First-principles data

[PET-MAD, on structures that it relaxed and DFT didn't] orthorhombic NiGe [Pnma], (011) surface (remark: on (011), S next to Ge and Ni, H to Ge): MLIP energy of adjacent coadsorbed H2S fragments (MLIP-relaxed structures) = -1.06 eV
[PET-MAD, on structures that it relaxed and DFT didn't] ε1-Cu3Ge [Pmmn], (001) surface (remark: on (001), S next to Cu and Ge, H to Cu): MLIP energy of adjacent coadsorbed H2S fragments (MLIP-relaxed structures) = -0.98 eV